When Ba2Rh2Zn in R-3m (-2.4% biaxial strain in the (0001) plane) is calculated with PET-OMat-S (machine-learned potential), the energy relative to the unstrained cell is 12.16 meV/atom and the mean in-plane stress, positive in tension is -2.400 GPa.

When ordered In0.5Al0.5P0.25As0.75 in P-4m2, no. 115 ((110) in-plane biaxial strain of +2%, no out-of-plane cell relaxation) is calculated with HSE12, the calculated band gap is 1.63 eV.

When Zr2CoIr3In2 in C222, no. 21 (+1% equibiaxial strain in (010)) is calculated with r2SCAN+rVV10, the density of states within about 0.2 eV of the Fermi level is 0.306 states/eV per atom, the energy relative to the unstrained cell is 2.762 meV/atom and the mean in-plane stress, positive in tension is 2.417 GPa.

We ran r2SCAN meta-GGA on Ti3Mg2 in R-3m, no. 166 (-0.8% equibiaxial strain in (0001)) and found that its lowest optical phonon at the zone centre (negative if imaginary) is 166.6 cm⁻¹.

We ran r2SCAN meta-GGA on Ti3Cu4Ge2 in P-62m and found that its volume is 14.0 Å³ per atom.

We ran SOGGA11 on SrBeSbH in P3m1, no. 156 (-3% uniaxial strain parallel to [0001]) and found that its calculated smallest direct gap is 2.141 eV.

We ran PET-MAD-S 1.6 (machine-learned potential) on Mg4N2BrI in R-3m and found that its elastic constant C44 is 28.93 GPa, its Poisson's ratio (Hill average) is 0.224, its longitudinal speed of sound in a polycrystal is 5.764 km/s, its transverse speed of sound in a polycrystal is 3.438 km/s and its elastic Debye temperature is 445.8 K.

When Sr2Ga2Al in Immm is calculated with DFT (PBEsol), the lowest optical phonon at the zone centre (negative if imaginary) is 74.95 cm⁻¹, the electron-phonon coupling constant λ is 0.622 and the electrons' mean free path at 300 K is 3.288 nm.